formula & case & theory & remark & harmonic vibrational wavenumber ν̃ [cm^-1] \\
\hline
amorphous SiO2 with 4.1 OH per nm² & gain peak (mostly the O-H stretch of hydrogen-bonded OH bonded to Si) in the infrared difference spectrum (after less before, reacting groups only, field normal to the surface, 20 cm-1 line width) of the step O-H* + SiMe3Cl → O-SiMe2Cl* + CH4, 1.5 nm² cell & r2SCAN+rVV10 & such values missed their lab check in r2SCAN+rVV10; one small patch, and a learned potential made the glass; the product may have lower forms & 3583 \\